First-principles data

* BiNiO(AsO4) (space group P-1): r2SCAN+U (remark: without scattering by spins) lattice thermal conductivity along a at 300 K by the Boltzmann equation in r2SCAN+U 5.25 W/(m K), lattice thermal conductivity along b at 300 K by the Boltzmann equation in r2SCAN+U 4.64 W/(m K), lattice thermal conductivity along c at 300 K by the Boltzmann equation in r2SCAN+U 4.90 W/(m K), lattice thermal conductivity in its best direction at 300 K by the Boltzmann equation in r2SCAN+U 5.64 W/(m K), mean lattice thermal conductivity with one isotope of each element at 300 K by the Boltzmann equation in r2SCAN+U 4.91 W/(m K)
* Rh$_2$Mn$_2$MgO$_8$ (space group Imm2): r2SCAN+U (remark: without scattering by spins) lattice thermal conductivity along a at 300 K by the Boltzmann equation in r2SCAN+U 44.40 W/(m K), lattice thermal conductivity along b at 300 K by the Boltzmann equation in r2SCAN+U 38.41 W/(m K), lattice thermal conductivity along c at 300 K by the Boltzmann equation in r2SCAN+U 39.94 W/(m K), lattice thermal conductivity in its best direction at 300 K by the Boltzmann equation in r2SCAN+U 44.40 W/(m K), mean lattice thermal conductivity with one isotope of each element at 300 K by the Boltzmann equation in r2SCAN+U 41.07 W/(m K)
* Ni$_2$Ge$_3$O$_8$ (space group C2/m): r2SCAN+U (remark: without scattering by spins) lattice thermal conductivity along a at 300 K by the Boltzmann equation in r2SCAN+U 13.70 W/(m K), lattice thermal conductivity along b at 300 K by the Boltzmann equation in r2SCAN+U 19.00 W/(m K), lattice thermal conductivity along c at 300 K by the Boltzmann equation in r2SCAN+U 22.64 W/(m K), lattice thermal conductivity in its best direction at 300 K by the Boltzmann equation in r2SCAN+U 23.02 W/(m K), mean lattice thermal conductivity with one isotope of each element at 300 K by the Boltzmann equation in r2SCAN+U 18.95 W/(m K)
* ferberite (FeWO4) (space group P2/c): r2SCAN+U (remark: without scattering by spins) lattice thermal conductivity along a at 300 K by the Boltzmann equation in r2SCAN+U 4.93 W/(m K), lattice thermal conductivity along b at 300 K by the Boltzmann equation in r2SCAN+U 3.58 W/(m K), lattice thermal conductivity along c at 300 K by the Boltzmann equation in r2SCAN+U 7.26 W/(m K), lattice thermal conductivity in its best direction at 300 K by the Boltzmann equation in r2SCAN+U 7.50 W/(m K), mean lattice thermal conductivity with one isotope of each element at 300 K by the Boltzmann equation in r2SCAN+U 5.27 W/(m K)
* VCrO$_3$ (space group R3c): r2SCAN+U (remark: without scattering by spins) lattice thermal conductivity along a at 300 K by the Boltzmann equation in r2SCAN+U 28.04 W/(m K), lattice thermal conductivity along b at 300 K by the Boltzmann equation in r2SCAN+U 28.04 W/(m K), lattice thermal conductivity along c at 300 K by the Boltzmann equation in r2SCAN+U 30.83 W/(m K), lattice thermal conductivity in its best direction at 300 K by the Boltzmann equation in r2SCAN+U 30.83 W/(m K), mean lattice thermal conductivity with one isotope of each element at 300 K by the Boltzmann equation in r2SCAN+U 29.10 W/(m K)
* ordered inverse spinel TiMn$_2$O$_4$: r2SCAN+U (remark: without scattering by spins) lattice thermal conductivity along a at 300 K by the Boltzmann equation in r2SCAN+U 6.90 W/(m K), lattice thermal conductivity along b at 300 K by the Boltzmann equation in r2SCAN+U 6.90 W/(m K), lattice thermal conductivity along c at 300 K by the Boltzmann equation in r2SCAN+U 7.28 W/(m K), lattice thermal conductivity in its best direction at 300 K by the Boltzmann equation in r2SCAN+U 7.28 W/(m K), mean lattice thermal conductivity with one isotope of each element at 300 K by the Boltzmann equation in r2SCAN+U 7.04 W/(m K)
* Ni$_2$ZnO$_4$ (space group I4$_1$/a): r2SCAN+U (remark: without scattering by spins) lattice thermal conductivity along a at 300 K by the Boltzmann equation in r2SCAN+U 21.54 W/(m K), lattice thermal conductivity along b at 300 K by the Boltzmann equation in r2SCAN+U 21.54 W/(m K), lattice thermal conductivity along c at 300 K by the Boltzmann equation in r2SCAN+U 22.82 W/(m K), lattice thermal conductivity in its best direction at 300 K by the Boltzmann equation in r2SCAN+U 22.82 W/(m K), mean lattice thermal conductivity with one isotope of each element at 300 K by the Boltzmann equation in r2SCAN+U 22.55 W/(m K)
* PbFeO$_4$B (space group Pnma): r2SCAN+U (remark: without scattering by spins) lattice thermal conductivity along a at 300 K by the Boltzmann equation in r2SCAN+U 2.11 W/(m K), lattice thermal conductivity along b at 300 K by the Boltzmann equation in r2SCAN+U 3.95 W/(m K), lattice thermal conductivity along c at 300 K by the Boltzmann equation in r2SCAN+U 2.84 W/(m K), lattice thermal conductivity in its best direction at 300 K by the Boltzmann equation in r2SCAN+U 3.95 W/(m K), mean lattice thermal conductivity with one isotope of each element at 300 K by the Boltzmann equation in r2SCAN+U 3.01 W/(m K)